DFT results

Calculations on orthorhombic BiNO₄ in Aem2 with r²SCAN+rVV10 and r²SCAN yield an electron Fröhlich parameter α_e of 3.29, an electron polaron binding energy E_p of 163 meV, an electron-polaron mass m_pol of 2.1 mₑ and an average LO phonon energy of 48 meV. With r²SCAN+rVV10, we obtain for struvite-type RbMgAsO₄·6H₂O (remark: has imaginary modes; without LO-TO splitting) a highest Γ-point phonon frequency of 3548 cm⁻¹. Calculations on γ-BaO₆P₂ with DFT (r2SCAN) yield a gravimetric heat capacity at constant volume (298 K) of 0.495 J g⁻¹ K⁻¹. With r²SCAN+U+rVV10, we obtain for monoclinic Cl₃CrCs in C2/c a gravimetric heat capacity at constant volume (298 K) of 0.407 J g⁻¹ K⁻¹. With DFT (r2SCAN), we obtain for tetragonal FNdTe in P4/nmm a 1D u_rms(Nd) at 298 K of 0.082 Å, a 1D u_rms(Te) at 298 K of 0.084 Å and a 1D u_rms(F) at 298 K of 0.107 Å. With DFT (r2SCAN), we obtain for In2S3 in R-3c an average LO phonon energy of 35 meV. With DFT (r2SCAN), we obtain for ZnGeF6 in P-31c (at 600 K) a 50% thermal conductivity accumulation frequency of 59 cm⁻¹ and a 90% thermal conductivity accumulation frequency of 191 cm⁻¹. With r²SCAN+U, we obtain for tetragonal O₉P₂VZn₂ in I4cm a ferroelectric switching barrier (upper bound) of 169 meV atom⁻¹. Calculations on orthorhombic LiMnO₄P in Cmcm with r²SCAN+U yield a lithium phonon band centre of 355 cm⁻¹, a manganese phonon band centre of 187 cm⁻¹, a phosphorus phonon band centre of 640 cm⁻¹ and an oxygen phonon band centre of 501 cm⁻¹. With DFT (r2SCAN), we obtain for orthorhombic Al₂Ca₅P₆ in Pbam a 1D u_rms(Ca) at 0 K of 0.051 Å, a 1D u_rms(Al) at 0 K of 0.052 Å and a 1D u_rms(P) at 0 K of 0.051 Å. With DFT (r2SCAN), we obtain for Na2Y2O(BO3)2 in P21/c (at 300 K) a size of cubic forces relative to harmonic forces in per cent for classical thermal motion of 14, a percent of heat-carrying phonon scattering due to four-phonon processes of 18 and a percentage contribution of tunneling to thermal conductivity of 42. Calculations on tetragonal GaMgO₄Rh in P4₁22 with DFT (r2SCAN) yield a highest phonon frequency ω_max of 688 cm⁻¹, a highest long-wavelength LO phonon frequency ω_LO of 688 cm⁻¹, an average phonon frequency of 398 cm⁻¹, a Debye temperature θ_D from the average phonon frequency of 763 K, a largest gap in the phonon spectrum of 12 cm⁻¹ and a zero-point energy (ZPE) of 74.0 meV atom⁻¹. With r²SCAN+rVV10, we obtain for monoclinic Ca₅MnSe₆ in C2/m a gravimetric heat capacity at constant volume (298 K) of 0.391 J g⁻¹ K⁻¹. With DFT (r2SCAN), we obtain for Y4Se7S in P1 a static k value of 45. Calculations on monoclinic CaHPO₄·2H₂O in Cc with r²SCAN+rVV10 and r²SCAN yield a C11 of 115 GPa, a C12 of 32.9 GPa, a C13 of 24.0 GPa, a C22 of 101 GPa, a C23 of 52.4 GPa and a C33 of 81.5 GPa. Calculations on Ba3B6O11F2 in P21 with DFT (r2SCAN) yield a C46 of 12.0 GPa.